Calculated properties

compound; space group; case; functional; remark; result
4H-SiC; P63mc; Ca on C's site, 4H polytype, hexagonal (h) C site, charge +3, 1 unpaired electron, Ca relaxed off the site, no free-carrier scattering, averaged over directions; PBEsol (partly with r2SCAN force constants) + T-matrix and Boltzmann transport; "the same calculation in r2SCAN missed its lab check on dopants that give free carriers; the defect's scattering is probably a little low; leaves out scattering by the defect's spin or reorientation; may not be converged in the phonon mesh; rough, as it's largely extrapolated to long waves; rough, as its electronic state depends on the k-points"; κph (T = 300 K, n_def = 1 × 10²¹ cm⁻³) 46.1 W/m-K
bixbyite In2O3; -; P_{i}, defect charge +5, carrier-phonon scattering not included; HSE06 (partly with r2SCAN force constants) + T-matrix and Boltzmann transport; "the same calculation in r2SCAN missed its lab check on dopants that give free carriers; the defect's scattering is probably a little low; rough, as an atom is too loosely held to be harmonic"; "lattice thermal conductivity at room temperature for a defect concentration of 1 × 10¹⁷ cm⁻³ 12.7 W/m-K; lattice thermal conductivity (LTC) with 1 × 10^18 defects/cm^3 at room temperature 12.3 W/m-K; lattice thermal conductivity κl (300 K, 1e19 defects/cm³) 9.99 W/m-K; lattice thermal conductivity κL (300 K, 1e20 defects/cm³) 5.30 W/m-K"
TeZn; -; Ge_{Te}, defect charge -2, carrier-phonon scattering not included; r2SCAN + T-matrix and Boltzmann transport; "this method missed its lab check on dopants that give free carriers; the defect's scattering is probably a little low; the change in the bonds probably reaches beyond the atoms calculated"; "lattice thermal conductivity at room temperature for a defect concentration of 1 × 10¹⁷ cm⁻³ 18.1 W/m-K; lattice thermal conductivity (LTC) with 1 × 10^18 defects/cm^3 at room temperature 18.0 W/m-K; lattice thermal conductivity κl (300 K, 1e19 defects/cm³) 17.7 W/m-K; lattice thermal conductivity κL (300 K, 1e20 defects/cm³) 15.0 W/m-K; κph (T = 300 K, n_def = 1 × 10²¹ cm⁻³) 7.84 W/m-K"
ZnInGaO4; R3m; interstitial B, ordered model, charge +3, no free-carrier scattering, averaged over directions; PBEsol (partly with r2SCAN force constants) + T-matrix and Boltzmann transport; "the same calculation in r2SCAN missed its lab check on dopants that give free carriers; the defect's scattering is probably a little low; the real, disordered material conducts heat much less well"; "lattice thermal conductivity at room temperature for a defect concentration of 1 × 10¹⁷ cm⁻³ 22.7 W/m-K; lattice thermal conductivity (LTC) with 1 × 10^18 defects/cm^3 at room temperature 22.4 W/m-K; lattice thermal conductivity κl (300 K, 1e19 defects/cm³) 20.1 W/m-K; lattice thermal conductivity κL (300 K, 1e20 defects/cm³) 12.8 W/m-K"
AsGa; -; Zr_{Ga}, charge 0, 1 unpaired e⁻, defect conc. 1E20/cm³; r2SCAN + T-matrix and Boltzmann transport; "this method missed its lab check; leaves out scattering by the defect's spin or reorientation"; "lattice thermal conductivity κL at room temperature in the mass-only approximation for defect scattering 40.6 W/m-K; κL (300 K, defect IFC perturbation only) 16.2 W/m-K"
C; Fd-3m; Na_{i}, -1 charge state, 1 × 10²⁰ defects per cm³, excluding phonon scattering by free carriers; PBEsol (partly with r2SCAN force constants) + T-matrix and Boltzmann transport; "the same calculation in r2SCAN missed its lab check on dopants that give free carriers; from a small supercell, whose images affect the defect strongly"; phonon thermal conductivity at room temperature including only the defect's force-constant perturbation and not its mass 537 W/m-K
OZn; -; Pt_{Zn}, charge state -1, 1 unpaired electron, off-centre Pt, no phonon scattering by free carriers, 1×10^20 cm^-3 defects, averaged over crystal directions; HSE06 (partly with r2SCAN force constants) + T-matrix and Boltzmann transport; "the same calculation in r2SCAN missed its lab check on dopants that give free carriers; leaves out scattering by the defect's spin or reorientation"; lattice thermal conductivity κL at room temperature in the mass-only approximation for defect scattering 33.4 W/m-K
AsIn; -; Mo_{In}, 1 × 10^20 defects per cm^3, each with charge +1 and 2 unpaired electrons, no phonon scattering by free carriers; r2SCAN + T-matrix and Boltzmann transport; "this method missed its lab check on dopants that give free carriers; leaves out scattering by the defect's spin or reorientation; the host's gap nearly or wholly closes in this functional"; lattice thermal conductivity κL at room temperature in the mass-only approximation for defect scattering 23.6 W/m-K
InP; -; Cr_{In}, charge state 0, 3 unpaired spins; HSE06 (partly with r2SCAN force constants) + T-matrix and Boltzmann transport; "the same calculation in r2SCAN missed its lab check; leaves out scattering by the defect's spin or reorientation; rough, as it's largely extrapolated to long waves; rough, as its electronic state depends on the k-points; rough, as an atom is too loosely held to be harmonic"; κph (T = 300 K, n_def = 1 × 10²¹ cm⁻³) 1.74 W/m-K
diamond-cubic Ge; Fd-3m; Ni on Ge's site, neutral, 1e20 defects/cm³; r2SCAN + T-matrix and Boltzmann transport; "this method missed its lab check; rough, as its electronic state depends on the k-points"; "lattice thermal conductivity κL at room temperature for a boundary mean free path of 20 nm 6.13 W/m-K; lattice thermal conductivity κL at room temperature for a boundary mean free path of 100 nm 10.9 W/m-K; lattice thermal conductivity κL at room temperature for a boundary mean free path of 1000 nm 15.1 W/m-K"
MgO; Fm-3m; Cu on Mg's site, neutral, 1 unpaired electron, 1e20 defects/cm³; HSE06 (partly with r2SCAN force constants) + T-matrix and Boltzmann transport; "the same calculation in r2SCAN missed its lab check; leaves out scattering by the defect's spin or reorientation; from a small supercell, whose images affect the defect strongly"; "lattice thermal conductivity κL at room temperature in the mass-only approximation for defect scattering 47.0 W/m-K; κL (300 K, defect IFC perturbation only) 48.1 W/m-K"
corundum-type Ga2O3; -; As_{O}, charge state +5, off-site As (interstitial–vacancy-like), free-carrier scattering neglected, defect concentration 1×10²⁰ cm⁻³; HSE06 (partly with r2SCAN force constants) + T-matrix and Boltzmann transport; "the same calculation in r2SCAN missed its lab check on dopants that give free carriers; the defect's scattering is probably a little low; rough, as a distortion around the defect is nearly unstable"; "phonon thermal conductivity normal to the c-axis at room temperature 7.39 W/m-K; c-axis lattice thermal conductivity κL at room temperature 8.95 W/m-K"
β-Si3N4; P63/m; interstitial C, charge -2, no free-carrier scattering, averaged over directions; PBEsol (partly with r2SCAN force constants) + T-matrix and Boltzmann transport; "the same calculation in r2SCAN missed its lab check on dopants that give free carriers; the defect's scattering is probably a little low; this method makes the pure crystal's conductivity far too high"; "lattice thermal conductivity at room temperature for a defect concentration of 1 × 10¹⁷ cm⁻³ 163 W/m-K; lattice thermal conductivity (LTC) with 1 × 10^18 defects/cm^3 at room temperature 160 W/m-K; lattice thermal conductivity κl (300 K, 1e19 defects/cm³) 139 W/m-K; lattice thermal conductivity κL (300 K, 1e20 defects/cm³) 73.7 W/m-K"
GaN; -; Mn_{Ga}, orientation-averaged, defect charge +2, spin moment 2 μB, concentration 1·10²⁰ cm⁻³, neglecting scattering by free electrons and holes; r2SCAN + T-matrix and Boltzmann transport; "this method missed its lab check on dopants that give free carriers; the defect's scattering is probably a little low; leaves out scattering by the defect's spin or reorientation; the change in the bonds probably reaches beyond the atoms calculated"; "lattice thermal conductivity κL at room temperature for a boundary mean free path of 20 nm 17.0 W/m-K; lattice thermal conductivity κL at room temperature for a boundary mean free path of 100 nm 39.9 W/m-K; lattice thermal conductivity κL at room temperature for a boundary mean free path of 1000 nm 85.5 W/m-K"
zinc-blende AlP; F-43m; interstitial H, charge -1, no free-carrier scattering, 1e20 defects/cm³; HSE06 (partly with r2SCAN force constants) + T-matrix and Boltzmann transport; "the same calculation in r2SCAN missed its lab check on dopants that give free carriers; the defect's scattering is probably a little low; rough, as an atom is too loosely held to be harmonic"; "lattice thermal conductivity κL at room temperature for a boundary mean free path of 20 nm 11.0 W/m-K; lattice thermal conductivity κL at room temperature for a boundary mean free path of 100 nm 21.8 W/m-K; lattice thermal conductivity κL at room temperature for a boundary mean free path of 1000 nm 33.0 W/m-K"
monoclinic HfO2; P21/c; Fe on Hf's site, charge -2, 4 unpaired electrons, no free-carrier scattering, averaged over directions; r2SCAN + T-matrix and Boltzmann transport; "this method missed its lab check on dopants that give free carriers; the defect's scattering is probably a little low; leaves out scattering by the defect's spin or reorientation; the host's anharmonic force constants fit less well than usual"; "lattice thermal conductivity at room temperature for a defect concentration of 1 × 10¹⁷ cm⁻³ 13.0 W/m-K; lattice thermal conductivity (LTC) with 1 × 10^18 defects/cm^3 at room temperature 13.0 W/m-K; lattice thermal conductivity κl (300 K, 1e19 defects/cm³) 12.8 W/m-K; lattice thermal conductivity κL (300 K, 1e20 defects/cm³) 11.2 W/m-K; κph (T = 300 K, n_def = 1 × 10²¹ cm⁻³) 6.38 W/m-K"
AlSb; -; Si_{Al}, charge state -1, off-site Si (interstitial–vacancy-like), free-carrier scattering neglected, defect concentration 1×10²⁰ cm⁻³; r2SCAN + T-matrix and Boltzmann transport; "this method missed its lab check on dopants that give free carriers; the defect's scattering is probably a little low"; "lattice thermal conductivity κL at room temperature for a boundary mean free path of 20 nm 3.82 W/m-K; lattice thermal conductivity κL at room temperature for a boundary mean free path of 100 nm 6.46 W/m-K; lattice thermal conductivity κL at room temperature for a boundary mean free path of 1000 nm 9.36 W/m-K"
GaSb; -; Mg_{i}, defect charge +2, carrier-phonon scattering not included; PBEsol (partly with r2SCAN force constants) + T-matrix and Boltzmann transport; "the same calculation in r2SCAN missed its lab check on dopants that give free carriers; the defect's scattering is probably a little low; the host's gap nearly or wholly closes in this functional"; "lattice thermal conductivity at room temperature for a defect concentration of 1 × 10¹⁷ cm⁻³ 29.9 W/m-K; lattice thermal conductivity (LTC) with 1 × 10^18 defects/cm^3 at room temperature 29.8 W/m-K; lattice thermal conductivity κl (300 K, 1e19 defects/cm³) 28.9 W/m-K; lattice thermal conductivity κL (300 K, 1e20 defects/cm³) 23.3 W/m-K; κph (T = 300 K, n_def = 1 × 10²¹ cm⁻³) 12.8 W/m-K"
AlN; -; Mg_{i}, direction-averaged, at a neutral defect density of 1e20 cm^-3; PBEsol (partly with r2SCAN force constants) + T-matrix and Boltzmann transport; the same calculation in r2SCAN missed its lab check; phonon thermal conductivity at room temperature including only the defect's force-constant perturbation and not its mass 108 W/m-K
AlAs; -; F_{i}, -1 charge state, 1 × 10²⁰ defects per cm³, excluding phonon scattering by free carriers; PBEsol (partly with r2SCAN force constants) + T-matrix and Boltzmann transport; "the same calculation in r2SCAN missed its lab check on dopants that give free carriers; the defect's scattering is probably a little low"; phonon thermal conductivity at room temperature including only the defect's force-constant perturbation and not its mass 36.3 W/m-K
cassiterite (O2Sn); -; Mg_{i}, charge state +2, free-carrier scattering neglected, defect concentration 1 × 10²⁰ cm⁻³, directionally averaged; PBEsol (partly with r2SCAN force constants) + T-matrix and Boltzmann transport; "the same calculation in r2SCAN missed its lab check on dopants that give free carriers; the defect's scattering is probably a little low"; phonon thermal conductivity at room temperature including only the defect's force-constant perturbation and not its mass 26.7 W/m-K
alpha-Al2O3; R-3c; Hf on Al's site, charge -1, no free-carrier scattering, 1e20 defects/cm³; PBEsol (partly with r2SCAN force constants) + T-matrix and Boltzmann transport; "the same calculation in r2SCAN missed its lab check on dopants that give free carriers; the defect's scattering is probably a little low; may not be converged in the phonon mesh"; "phonon thermal conductivity normal to the c-axis at room temperature 21.8 W/m-K; c-axis lattice thermal conductivity κL at room temperature 22.1 W/m-K"
zinc-blende GaP; F-43m; interstitial As, charge -1, no free-carrier scattering; r2SCAN + T-matrix and Boltzmann transport; "this method missed its lab check on dopants that give free carriers; the defect's scattering is probably a little low; rough, as it's largely extrapolated to long waves"; κph (T = 300 K, n_def = 1 × 10²¹ cm⁻³) 8.06 W/m-K
SeZn; -; Zn vacancy, defect charge -2, carrier-phonon scattering not included; PBEsol (partly with r2SCAN force constants) + T-matrix and Boltzmann transport; "the same calculation in r2SCAN missed its lab check on dopants that give free carriers; the defect's scattering is probably a little low; a lower structure may have been missed; this charge state may not be the stable one"; "lattice thermal conductivity at room temperature for a defect concentration of 1 × 10¹⁷ cm⁻³ 18.1 W/m-K; lattice thermal conductivity (LTC) with 1 × 10^18 defects/cm^3 at room temperature 17.9 W/m-K; lattice thermal conductivity κl (300 K, 1e19 defects/cm³) 16.5 W/m-K; lattice thermal conductivity κL (300 K, 1e20 defects/cm³) 10.9 W/m-K; κph (T = 300 K, n_def = 1 × 10²¹ cm⁻³) 4.53 W/m-K"